DFT results

(001)-oriented tetragonal HfZr2Ga5Bi2 surface in I4/mmm | DFT (r2SCAN) | surface energy 0.62 J/m2
(20-1)-oriented monoclinic Ce7N8Te2 surface in C2/m | r2SCAN+rVV10 | surface energy 0.87 J/m2
(112)-oriented tetragonal PdPt4SnP surface in P4/mmm | DFT (r2SCAN) | surface energy 1.17 J/m2
BN in F-43m, (110) surface | r2SCAN+rVV10 | surface energy 3.31 J/m2
(041)-oriented orthorhombic ZrTe5 surface in Cmcm | DFT-PBE | surface energy 0.11 J/m2
(111)-oriented tetragonal TiRh surface | r2SCAN+rVV10 | surface energy 2.35 J/m2
(01-12)-oriented trigonal Th2N2S surface in P-3m1 | r2SCAN+rVV10 | surface energy 1.31 J/m2
LiPaN2 in Fm-3m, (211) surface | r2SCAN+rVV10 | surface energy 0.98 J/m2
(110)-oriented cubic Sc2RuAl surface in Fm-3m | r2SCAN+rVV10 | surface energy 1.78 J/m2
(110)-oriented antifluorite K2PtCl6 surface | r2SCAN+rVV10 | surface energy 0.23 J/m2
(0001)-oriented hexagonal InNbS2 surface in P-6m2 | DFT-PBE | surface energy 0.15 J/m2
(001)-oriented tetragonal HgInAsSe surface in P-4m2, alt. termination | DFT-PBE | surface energy 0.83 J/m2
(211)-oriented cubic ScNi surface in Pm-3m, spin-unpolarized | DFT (r2SCAN) | surface energy 1.66 J/m2
(001)-oriented orthorhombic Zr3Cu4Ge4 surface in Immm | DFT (r2SCAN) | surface energy 1.59 J/m2
(02-21)-oriented rhombohedral RaNi12B6 surface in R-3m, spin-unpolarized | DFT (r2SCAN) | surface energy 1.86 J/m2
(310)-oriented orthorhombic HfZr2 surface in Cmcm | DFT (r2SCAN) | surface energy 1.90 J/m2
Mg2BeF6 in P-31m, (21-30) surface | DFT (r2SCAN) | surface energy 0.30 J/m2
half-Heusler LuNiBi in F-43m, (100) surface, no spin | r2SCAN+rVV10 | surface energy 1.51 J/m2
(113)-oriented orthorhombic ScOF surface in Fdd2 | DFT (r2SCAN) | surface energy 1.15 J/m2
(110)-oriented orthorhombic Tl2AlSe2Br surface in Cccm, alt. termination | r2SCAN+rVV10 | surface energy 0.24 J/m2
(310)-oriented tetragonal NaCa4HO4 surface in I4/m | r2SCAN+rVV10 | surface energy 0.81 J/m2
V2AlC MAX phase in P63/mmc, (0001) surface | r2SCAN+rVV10 | surface energy 2.73 J/m2
(10-12)-oriented AlB2-type ThAl2 surface | r2SCAN+rVV10 | surface energy 1.74 J/m2
(110)-oriented cubic Au2ZrGa surface in Fm-3m | DFT (r2SCAN) | surface energy 1.00 J/m2
(001)-oriented monoclinic USb2O6 surface in C2/m | r2SCAN+rVV10 | surface energy 0.29 J/m2
(10-17)-oriented rhombohedral Ba2CuO2Br surface in R-3m | r2SCAN+rVV10 | surface energy 0.55 J/m2
L12 ScPt3 in Pm-3m, (111) surface | DFT-PBE | surface energy 1.77 J/m2
(10-14)-oriented rhombohedral ZnAl2Rh2O7 surface in R3m | DFT (r2SCAN) (remark: may be polar) | surface energy 2.18 J/m2
(0001)-oriented rhombohedral Hf2TiSeS5 surface in R-3m | DFT (r2SCAN) | surface energy 0.04 J/m2
rock-salt VH in Fm-3m, (111) surface | DFT (r2SCAN) | surface energy 1.92 J/m2
LiAgO2 in I4122, (110) surface | r2SCAN+rVV10 | surface energy 1.03 J/m2
Th3S2 in I4/mmm, (001) surface | DFT-PBE | surface energy 0.61 J/m2